- α-cristobalite SiO2(101) with 4.9 single silanols per nm², etch step (*O)2SnF2 + HF(g) → (*O)SnF3···*OH (HF adding across the Sn-O back bond; once the site has reacted with 1 HF; Sn in place of the reacting Si atom; the site also has a dative bond to *OH), 1.63 nm² cell: RPBE//r2SCAN+rVV10 (remark: r2SCAN+rVV10 missed its lab check on barriers) activation barrier (from the adsorbed state) 0.29 eV, transition-state energy (relative to the separated reactants) 0.08 eV, reverse barrier 0.46 eV
- hydrogen-passivated Si(100)-2×1 surface with one hydrogen atom on each dimer atom, etch step (*O)2(*SiH)SiF + HF(g) → (*O)(*SiH)SiF2 + *OH (HF breaking the Si-O back bond; O inserted in two of its back bonds), 1.18 nm² cell: RPBE//r2SCAN+rVV10 (remark: r2SCAN+rVV10 missed its lab check on barriers) activation barrier (from the adsorbed state) 0.96 eV, transition-state energy (relative to the separated reactants) 0.89 eV, reverse barrier 1.14 eV